Simulation summary

crystal, space group, case, method, remark, result
GaN, -, "Pt interstitial defect, charge state +2", r2SCAN, such values missed their lab check, "N 1s XPS binding energy shift from the pristine host (initial-state approximation, one atom 1.8 Å away from the defect center) 2.13 eV; initial-state EB(defective) − EB(pristine) for N 1s, averaged over 2 atoms 2.2 Å from the defect center 1.68 eV; initial-state EB(defective) − EB(pristine) for N 1s, averaged over 2 atoms 3.1 Å from the defect center 0.70 eV; initial-state EB(defective) − EB(pristine) for N 1s, averaged over 2 atoms 3.3 Å from the defect center 0.97 eV; N 1s XPS binding energy shift from the pristine host (initial-state approximation, one atom 3.4 Å away from the defect center) 0.67 eV; N 1s XPS binding energy shift from the pristine host (initial-state approximation, one atom 3.6 Å away from the defect center) 0.98 eV"
β-Si3N4, No. 176, "Se incorporated on the N sublattice, q = -3, 3-fold coordinated N site, host N–Si bond lengths 1.73–1.74 Å", r2SCAN, such values missed their lab check, "initial-state EB(defective) − EB(pristine) for N 1s, averaged over 2 atoms 2.6 Å from the defect center -1.78 eV; initial-state EB(defective) − EB(pristine) for N 1s, averaged over 2 atoms 2.7 Å from the defect center -2.19 eV; initial-state N 1s core-level binding energy shift relative to the pristine crystal, averaged over 2 atoms at 3.3 Å from the defect center (lower value of 2 inequivalent site types at that distance) -1.78 eV; initial-state N 1s core-level binding energy shift relative to the pristine crystal for an atom 3.3 Å from the defect center (higher value of 2 inequivalent site types at that distance) -1.58 eV; initial-state EB(defective) − EB(pristine) for N 1s, averaged over 2 atoms 3.5 Å from the defect center -1.43 eV; initial-state EB(defective) − EB(pristine) for N 1s, averaged over 2 atoms 3.6 Å from the defect center -1.34 eV"
AlN, -, "Cl incorporated on the N sublattice, charge state +2", r2SCAN, such values missed their lab check, "initial-state N 1s core-level binding energy shift relative to the pristine crystal, averaged over 3 atoms at 3.1 Å from the defect center (lower value of 2 inequivalent site types at that distance) 0.93 eV; average initial-state N 1s core-level shift (CLS, binding-energy scale) from pristine bulk for 6 atoms in the shell 3.1 Å from the defect center, higher in value of the shell's 2 environments 1.07 eV; initial-state EB(defective) − EB(pristine) for N 1s, averaged over 3 atoms 3.2 Å from the defect center 1.13 eV; N 1s XPS binding energy shift from the pristine host (initial-state approximation, one atom 4.7 Å away from the defect center) 1.44 eV"